Calculated properties

hybrid DFT (HSE06) gives the (Al_Si–V_Si) defect complex in diamond cubic Si (space group Fd-3m) (charge 0, spin 1/2, about C2h symmetry, nucleus: Si with 4 Si at 2.34 to 2.36 Å, 2.36 Å from the atom with the most spin, mean of 4 alike) (remark: sensitive to the k-mesh; the isotropic part lacks core polarization) a ²⁹Si HFC Axx (principal value of smallest magnitude) of -0.30 MHz, a median-magnitude eigenvalue of A(²⁹Si) of 0.54 MHz and a ²⁹Si A-tensor eigenvalue of greatest magnitude of -6.82 MHz.